Simulation summary

Formula & Space group & System & Theory & Remark & Result \\
\hline
InGaZnO$_{4}$ (amorphous) & - & O atom (neighbours Ga at 1.85 Å (which has 4 O), Zn at 2.04 Å (5 O), In at 2.22 Å (5 O), Zn at 2.37 Å (5 O); 3.62 Å from the defect) at an O vacancy holding one H (charge -1; as H on metal; the missing O was bonded to 3 In and 1 Zn; nearest metals Zn at 1.7 Å, In at 2.0 Å, In at 2.3 Å, In at 2.3 Å and Zn at 3.0 Å) & r2SCAN ΔSCF & not checked against measurements; a learned potential made the glass; it may ionize in a larger cell; metals trap two of the electrons, and in HSE06 such forms are almost never as stable as charge +1; without the cell's charged background, about 0.2 eV higher per unit of positive charge & core-level O 1s binding-energy shift (relative to its element's mean in the defect-free film) -0.57 eV \\
CoSi & P213 & randomly placed Si atoms on Co sites, 6.2 per 100 lattice sites, or 12% of the Co sites & GGA-PBEsol & not fully relaxed & density of states at the Fermi level 0.45 states/(eV atom) \\
NiSi(111) slab with one Ru atom substituted at the Ni site 0.5 Å below its Ni/Si-terminated surface & - & lattice constants ordered b < a < c & RPBE on rescaled rev-vdW-DF2 geometries & the same calculation in rev-vdW-DF2 missed its lab check on pure metals & substitution energy (Ru taken from solid Ru, Ni returned to ferromagnetic solid Ni) 0.26 eV; segregation energy (from the like site 4.0 Å deep, negative if this site is favored) 0.26 eV \\
wurtzite GaN & - & ($\mathrm{V_{N}}$–$\mathrm{Mg_{Ga}}$) defect complex, charge +1, spin 1/2, about Cs symmetry, nucleus: Ga with 4 N at 1.93 to 2.00 Å, 5.29 Å from the atom with the most spin, mean of 2 alike & HSE & this charge is never the stable one; rough, as it's sensitive to the k-mesh; the isotropic part lacks core polarization & isotropic ⁶⁹Ga hyperfine coupling a 16.3 MHz; axial ⁶⁹Ga hyperfine coupling b (A∥ = a + 2b) 1.56 MHz \\
V_O defect in amorphous Ga-Zn oxide, Ga/Zn = 1/5 & - & 150-atom model no. 5 & r2SCAN + transition-state theory & a learned potential made the glass; not checked against measurements & activation energy of the defect's diffusivity (charge +2, 100 to 400 °C) 1.42 eV; log10 of the diffusivity's Arrhenius prefactor in cm²/s (charge +2, 100 to 400 °C) -1.4 \\
surface reaction CH$_{3}$C(CH$_{2}$)N(a) → CH$_{3}$C(CH)N(a) + H(a) on the Si termination of hexagonal MoSi$_{2}$(10-11) & - & - & optB88-vdW//rev-vdW-DF2 & the same calculation in rev-vdW-DF2 missed its lab check & activation barrier from the adsorbed reactant 1.00 eV \\
TiC & Fm-3m & randomly distributed substitutional Si on Ti sites, 12% of Ti sites, equivalent to 5.8 per 100 total lattice sites & GGA-PBEsol & - & typical distance from Si to the nearest Si 3.01 Å; typical distance from Si to the nearest Ti 3.00 Å; typical distance from Si to the nearest C 2.05 Å; typical distance from Ti to the nearest Ti 3.00 Å; typical distance from Ti to the nearest C 2.13 Å; typical distance from C to the nearest C 2.97 Å \\
amorphous Al2O3 with 7.2 OH per nm² & - & surface O atom (bonded to 3 Al; 3.3 Å below the adsorbate-free surface's top heavy atom) beside intact adsorbed CF2, coverage 0.90 per nm² & r2SCAN on r2SCAN+rVV10 geometries & one small patch, and a learned potential made the glass; the surface is metastable, as it has a lower form; at best metastable, as a reacted form is lower; a bond of the surface opens & Bader charge of O (ground state) -1.67 e; Bader charge of O (with the core hole, counting its charge) -0.95 e \\